Calculated properties

formula	symmetry	case	theory	ω at 50% κph accumulation [cm^-1]	ω at 90% κph accumulation [cm^-1]
BaMg2As2O8	R-3	temp. 600 K	r2SCAN meta-GGA	82	345
aluminum selenide Al2Se3	Cc	temp. 300 K	r²SCAN+rVV10	43	101
YMgScS4	Imma	at 600 K	r2SCAN meta-GGA	48	146
Rh2BaGe4S6	Pbca	temp. 600 K	r2SCAN meta-GGA	44	101
bismuth indium tin selenide Bi3InSn2Se8	C2/m	temp. 300 K	r²SCAN+rVV10	26	96
PtSi3As2	P1	temp. 300 K	r2SCAN meta-GGA	60	102
CsSnSe2S	P-1	at 300 K	r²SCAN+rVV10	24	98
Cs2IrTe3O12	C2/m	at 600 K	r2SCAN meta-GGA	47	253
ordered Sn0.25Ge0.5Si0.25	I-42d	temp. 600 K	r2SCAN meta-GGA	47	109
SnBaOTe	Pnma	temp. 300 K	r²SCAN+rVV10	34	93
MnLaSbO	P4/nmm	temp. 300 K	r2SCAN meta-GGA	51	172
cadmium beryllium oxide CdBeO2	Pna21	temp. 300 K	r2SCAN meta-GGA	57	304
copper manganese chromium sulfide CuMnCr4S8	F-43m	temp. 600 K	r2SCAN meta-GGA	51	128
La2O4	Immm	temp. 300 K	r2SCAN meta-GGA	71	262
barium calcium cobalt nitride BaCa4Co2N4	P4/ncc	temp. 300 K	r2SCAN meta-GGA	50	153
plutonium fluoride PuF5	I4/m	temp. 300 K	r²SCAN+rVV10	42	213
strontium iodide SrI2	Pnma	temp. 300 K	r²SCAN+rVV10	22	62
titanium vanadium oxide TiVO4	Pmn21	temp. 300 K	r²SCAN+U	90	268
zincblende Ge0.5Si0.5	-	temp. 300 K	r2SCAN meta-GGA	67	131
Sr4CoNbO8	Cmmm	at 300 K	r²SCAN+U	69	256
HfAuAl	F-43m	at 600 K	r2SCAN meta-GGA	58	101
spinel Cr2CdS4	Fd-3m	temp. 600 K	r2SCAN meta-GGA	51	174
potassium gadolinium copper sulfide KGd2CuS4	Cmcm	temp. 300 K	r2SCAN meta-GGA	47	91
TbAl3(BO3)4	R32	at 600 K	r2SCAN meta-GGA	129	348
SrGeOS	Pbcm	temp. 300 K	r2SCAN meta-GGA	49	119
sodium manganese oxide Na5MnO4	Pmn21	temp. 300 K	r²SCAN+U	48	191
barium chromium niobium oxide Ba3CrNb2O9	P-3m1	temp. 300 K	r²SCAN+U	64	266
BeLi2SiS4	I-4	temp. 300 K	r2SCAN meta-GGA	74	169
Cu6TiMoSe8	P-42m	at 300 K	r2SCAN meta-GGA	32	66
NdNbO4	C2/c	at 600 K	r2SCAN meta-GGA	75	387
BiPO4	P21/m	temp. 300 K	r2SCAN meta-GGA	48	257
Ba2V3O9	P21	at 300 K	r²SCAN+U	40	393